## HAlSeO5 in C2/c
DFT-HSE06 results
Se-site bond length averaged over the 4 nearest neighbours: 1.631 angstrom

## K3SeO4F in P-43m, #215
DFT-HSE06 results
remark: doubtful: two programs disagree under PBEsol
Se-site bond length averaged over the 4 nearest neighbours: 1.644 angstrom

## CuCdAlSe3 in Cm, #8
DFT-r2SCAN results
Se-site bond length averaged over the 4 nearest neighbours: 2.499 angstrom

## La6BiSbSe6 in Cm
DFT-r2SCAN results
Se-site bond length averaged over the 4 nearest neighbours: 2.996 angstrom